DFT results

At the r2SCAN+rVV10 level, Fm-3m Ag(111) on P6422 TaSi2(0001), fit 3 shows a work of separation of 2.27 J/m², a shortest distance across of 2.52 Å and a contact potential of 0.234 eV.
At the r2SCAN+rVV10 with HSE06 band edges level, Sn(100) on B-type pentoxide-type Nb2O5(110) shows an electron barrier of 1.00 eV.
At the r2SCAN+rVV10 with HSE06 band edges level, P4/mbm Nb3B2(100) on Pm-3m Ca3SnO(110) (remark: this method failed a lab check: a barrier's change between two metals on one substrate) shows an electron barrier of 0.458 eV and a hole barrier of -0.217 eV.
According to r2SCAN+rVV10, Pnma PtSi(011) on Pm-3m LiTl(100) has a work of separation of 1.90 J/m², a shortest distance across of 2.50 Å and a contact potential of 2.29 eV.
At the r2SCAN+rVV10 with HSE06 band edges level, P63/mmc MoS2(0001) on P63/mmc MoSe2(0001) shows a valence offset (film less substrate) of -0.472 eV and a conduction offset (film less substrate) of -0.427 eV.
At the HSE06 with spin–orbit coupling level, an Al0.25Ga0.75N/GaN heterostructure on GaN(0001) (remark: this method failed a lab check: barrier for holes) shows a hole barrier from the first layer into the second of -0.184 eV.
At the r2SCAN level, BaIr on amorphous Al2O3 (remark: a learned potential made the glass) shows a work function of the parted electrode of 2.29 eV and a unrelaxed work of separation of 2.06 J/m².
At the r2SCAN+rVV10 level, Ag(111) on Sn-terminated 211 MAX-type Ti2SnC(0001) shows a work of separation of 1.87 J/m², a work of adhesion (at most twice the metal's surface energy) of 1.87 J/m², a contact angle of 59.6 degrees and a spacing of 2.60 Å.